Calculated properties

HSE06 on r²SCAN+rVV10 geometries predicts that Zr₂Sr₃O₇ (Cmc2₁, #36) has a calculated band gap Eg of 5.4 eV. LAK on r²SCAN geometries predicts that an In atom (bonded to 6 O at 2.08 to 2.25 Å) in amorphous In-Ga-O with In:Ga = 2:1 (pristine, quenched model 2) (remark: such values missed their lab check, which had only other elements; a learned potential made the glass) has a ¹¹⁵In quadrupole coupling C_Q (eQV_zz/h) of -160 MHz. B2GP-PLYP-D3(BJ)//ωB97X-D3(BJ) gives the gas-phase DI channel e⁻ + RuCl₂Br₂ → 2e⁻ + RuClBr₂⁺ + Cl (remark: not checked against measurements; a ground state's spin is unsure) a thermochemical reaction threshold ΔE(0 K) of 11.67 eV. ωB97M-V//r²SCAN+rVV10 gives 3-hexyne adsorbed on α-cristobalite SiO2(101) with 2.4 OSiMe3 and 2.4 OH per nm² (coverage 0.61 per nm², reacted: C7H13 (with CH3 from the surface, on Si)) (remark: not checked against measurements; one of several forms of this termination; other products may be lower) an energy change on reactive adsorption of the gas-phase molecule (negative if exothermic) of -1.61 eV. transition-state theory on CCSD(T)//PBE0-D3(BJ) gives the gas-phase reaction InMe2(NHiPr) → InHMe2 + HN=CMe2 (remark: not checked against measurements) a log10[k∞(200 °C)/s⁻¹] of -0.9, a log10[k∞(300 °C)/s⁻¹] of 1.5 and a log10[k∞(400 °C)/s⁻¹] of 3.3. PBEsol on r²SCAN+rVV10 geometries gives perovskite BaTiO3 with 5 Zr for Ti in 8 formula units (one quasi-random cell, stress-free, space group Amm2, pseudocubic axes a ≤ b ≤ c) (remark: not checked against measurements; functionals give different space groups) a site-averaged aa component of the Ba Born effective charge tensor of 2.73 e, a bb component of the Born effective charge tensor averaged over Ba sites of 2.77 e, an average c-axis Born charge of barium of 2.77 e, a site-averaged aa component of the Ti Born effective charge tensor of 6.12 e, a bb component of the Born effective charge tensor averaged over Ti sites of 5.44 e and an average c-axis Born charge of titanium of 5.44 e. DFT (LDA) predicts that polar orthorhombic (Pca21) HfO2 with Si on 9.38% of the cation sites (stress-free, one quasi-random Hf29Si3O64 cell, single domain, axis 1 the long one and 3 along the polarization as counted from fluorite) (remark: not checked against measurements; uncertain, as one strain is very soft) has a d33 of -7.4 pm/V, a d31 of -6.1 pm/V, a d32 of -0.2 pm/V, a d15 of -36.2 pm/V and a d24 of 22.1 pm/V. r²SCAN-D4//ωB97X-D3(BJ) predicts that the reaction ScFCl₂(g) + e⁻ → ScFCl(g) + Cl⁻(g) (remark: not checked against measurements) has a thermochemical reaction threshold ΔE(0 K) of 1.69 eV.